At the transition-state theory on r2SCAN+rVV10 level, MoO2Cl2 adsorbed on a full inhibitor layer of bis(dimethylamino)dimethylsilane (bound by SiMe2(NMe2)2 + H* → SiC4H12N* + C2H7N; 1.7 per nm²), less one molecule per cell, on amorphous HfO₂ surface with an OH density of 6.7 nm⁻² (1.19 nm² cell) (remark: not checked against measurements; one patch of a glass that a learned potential made; with estimated vibrations) shows an activation energy of non-dissociative desorption at 400 °C (Arrhenius) of 1.48 eV, a log10 of the desorption prefactor of the molecularly adsorbed species in s⁻¹ at 400 °C of 17.9, a log10(k_des/s⁻¹) for molecular desorption at 250 °C of 3.7, a log10(k_des/s⁻¹) for molecular desorption at 400 °C of 6.9 and a log10(k_des/s⁻¹) for molecular desorption at 550 °C of 8.9.

At the transition-state theory on ωB97M-V//r2SCAN+rVV10 level, HfCl4 adsorbed on a full inhibitor layer of benzoic acid (bound by PhCOOH + OH* → C7H5O2* + H2O; 3.4 per nm²) on amorphous SiO₂ surface with an OH density of 4.1 nm⁻² (1.45 nm² cell) (remark: not checked against measurements; one patch of a glass that a learned potential made; the slab has a lower form; with estimated vibrations) shows an activation energy of non-dissociative desorption at 250 °C (Arrhenius) of 1.13 eV, a log10(k_des/s⁻¹) for molecular desorption at 150 °C of 4.5, a log10(k_des/s⁻¹) for molecular desorption at 250 °C of 7.1 and a log10(k_des/s⁻¹) for molecular desorption at 350 °C of 8.8.

According to transition-state theory on rev-vdW-DF2//r2SCAN+rVV10, MoCl5 adsorbed on a full inhibitor layer of FC6H4NH2 (bound by FC6H4NH2 → C6H5NF* + ½ H2; 2.7 per nm²) on bare W(110) (1.48 nm² cell) (remark: not checked against measurements; each molecule is taken to wait as the bound ion; it binds more strongly between the inhibitors; the adsorbed precursor is ionized, so this holds only at about one per cell; with estimated vibrations) has an activation energy of non-dissociative desorption at 400 °C (Arrhenius) of 1.26 eV, a log10(k_des/s⁻¹) for molecular desorption at 250 °C of 4.7, a log10(k_des/s⁻¹) for molecular desorption at 400 °C of 7.4 and a log10(k_des/s⁻¹) for molecular desorption at 550 °C of 9.1.

At the transition-state theory on r2SCAN+rVV10 level, dicarbonyl(cyclopentadienyl)(ethyl)ruthenium adsorbed on a full inhibitor layer of aniline (bound by aniline → C6H6N* + ½ H2; 4.5 per nm²), less one molecule per cell, on clean TiN(100) (1.78 nm² cell) (remark: not checked against measurements; with estimated vibrations) shows an activation energy of non-dissociative desorption at 250 °C (Arrhenius) of 0.91 eV, a log10 of the desorption prefactor of the molecularly adsorbed species in s⁻¹ at 250 °C of 19.0, a log10(k_des/s⁻¹) for molecular desorption at 150 °C of 8.1, a log10(k_des/s⁻¹) for molecular desorption at 250 °C of 10.2 and a log10(k_des/s⁻¹) for molecular desorption at 350 °C of 11.6.